Simulation summary

| Compound | Symmetry | Theory | Result |
|---|---|---|---|
| tetragonal FeMn3 | P4/mmm | DFT (r2SCAN) | 3d orbital population per Mn atom (occupied states) 5.7; centroid of the occupied Mn 3d PDOS (E_F = 0) -3.16 eV; 3d orbital population per Fe atom (occupied states) 6.9; centroid of the occupied Fe 3d PDOS (E_F = 0) -2.31 eV |
| tetragonal MgLa2N2I2 | I4/mmm | r²SCAN+rVV10 | 5p orbital population per I atom (occupied states) 5.3; occupied I 5p band centre relative to the VBM -3.73 eV |